Calculated properties

Q: What does r²SCAN give for In migration by the vacancy mechanism in Ti2N (P42/mnm) (on Ti's site, paired with a vacancy of Ti)?
A: The magnetic moment of In (in the lowest state) is 0 μB, the relaxation volume (in the lowest state) is 2.7 Å³, the shortest In-N distance (in the lowest state) is 2.48 Å and the shortest In-Ti distance (in the lowest state) is 2.77 Å.

Task: estimate the r²SCAN result for vacancy-assisted In migration in zirconium (P6_3/mmc) (on the Zr sublattice, in a pair with one Zr vacancy).
Answer: magnetic moment of In (at the transition state) 0 μB, relaxation volume (at the transition state) -10.0 Å³ and shortest In-Zr distance (at the transition state) 2.90 Å